First-principles data

PBEsol run on (010)-oriented orthorhombic MgCdS₂ surface [Pmc2₁], film thickness 21.1 Å finished: surface energy = 0.43 J/m2
HSE06 run on (11-20)-oriented rhombohedral Ag₆InAl surface [R-3], film thickness 3.8 Å finished: density of states within about 0.2 eV of the Fermi level = 0.379 states/eV per atom
r2SCAN run on (001)-oriented orthorhombic Nb₅Ru₆Pd surface [Immm], film thickness 12.7 Å finished: density of states within about 0.2 eV of the Fermi level = 0.714 states/eV per atom
MACE-MPA-0 (machine-learned potential) run on hexagonal IrZnIn₂ [P6₃/mmc] finished: lowest optical phonon at the zone centre (negative if imaginary) = 52.55 cm⁻¹
HSE06 run on orthorhombic Ti₂OF₅ [Imm2], vanadium-for-Ti substitution, on 1 of 8 sublattice sites finished: net spin moment of the cell = 5 μB
r2SCAN+D4 run on triclinic InHS [P-1], As-for-S substitution, on 1 of 8 sublattice sites finished: calculated widest gap near the Fermi level = 1.067 eV, calculated gap between filled and empty levels = 0.290 eV
optB88-vdW run on (11-20)-oriented rhombohedral Mg₂InN surface [R-3m], film thickness 6.4 Å finished: work function = 3.46 eV
r2SCAN run on trigonal TiWN₂ [P3m1], neutral Ti vacancy (site 2 of 2), calculated in a cell of 32 atoms finished: mean outward shift of the defect site's first shell of neighbours = 0.043 Å, largest shift of a host atom = 0.317 Å
r2SCAN run on (100)-oriented tetragonal ScIn₂AlN₄ surface [I-4], film thickness 4.8 Å finished: surface energy = 2.17 J/m2
BLYP run on tetragonal Sc₃Cu₂In [P4/mmm] finished: calculated band gap = 0.00 eV
r2SCAN-L run on (010)-oriented orthorhombic AgSn₂Se₃ surface [Immm], film thickness 11.4 Å (remark: doubtful: it includes the strain energy of another functional's geometry) finished: surface energy = 0.17 J/m2
LDA run on hexagonal Hf₆FeSn₂ [P-62m] finished: density of states within about 0.4 eV of the Fermi level = 0.908 states/eV per atom